Formula, Symmetry, Case, lab value, Theory, Result
Ge5Sn3, "P3m1, #156", -, -, DFT (PBE), enthalpy of formation 0.05 eV per atom
Li3Mg5, P3m1, on the lattice of Li3Ag5, -, DFT (PBE), theoretical VBM–CBM gap 0.00 eV
rutile-type ruthenium oxide, -, (001)-plane biaxial strain: -1.2%, "unstrained RuO2 (tetragonal, P42/mnm): a = 4.51, c = 3.11 Å, density = 6.97 g/cm³ (relative density)", DFT (PBEsol), lattice constant a 4.415 angstrom; lattice parameter c 3.121 angstrom; density ρ 7.266 g/cm³; average nearest-neighbor distance 1.919 angstrom; shortest O–neighbor distance in the first coordination shell 1.919 angstrom; maximum distance from O to its first-shell neighbors 1.970 angstrom
HfNb4C2N3, "R3m, #160", (0001)-plane biaxial strain: +1.6%, -, DFT (PBEsol), lattice constant a 3.183 angstrom; lattice parameter c 37.95 angstrom; density ρ 9.218 g/cm³; average nearest-neighbor distance 2.212 angstrom; shortest N–neighbor distance in the first coordination shell 2.181 angstrom; maximum distance from N to its first-shell neighbors 2.277 angstrom
HfSnO4, P-4m2, -, -, DFT (PBEsol), volume 11.2 Å³/atom
NaCrP2S7, "C2, #5", "(001) biaxial strain, ε_∥ = +2.4%, ε_⊥ = 0", -, PET-OMat-S (machine-learned potential), strain energy E_s 5.726 meV per atom; half-trace of the in-plane stress tensor (compression negative) 1.445 GPa
GeSiO4, "P-3m1, #164", -, -, SCAN, electron band mass 0.50 m0
ZrTa2, I4/mmm, +1.5% uniaxial strain along [001], -, DFT (PBEsol), lattice constant a 3.331 angstrom; lattice parameter c 10.41 angstrom; density ρ 13.03 g/cm³; average nearest-neighbor distance 2.847 angstrom; shortest Ta–neighbor distance in the first coordination shell 2.763 angstrom; maximum distance from Ta to its first-shell neighbors 3.331 angstrom
C3Sn3N8, P-6, at 10 GPa, -, DFT (PBE), theoretical minimum direct band gap 0.391 eV
LaZrNO2, I212121, -, -, DFT (PBEsol), hole effective mass m_h* harmonically averaged over directions 1.176 m0
BaZrNi10, "P6/mmm, #191", (0001)-plane biaxial strain: -2%, -, DFT (PBE), total magnetic moment per atom 0.25 μB per atom
In2GaAlO6, "Cm, #8", uniaxial [100] strain of +2.4%, -, DFT (r2SCAN), theoretical VBM–CBM gap 1.84 eV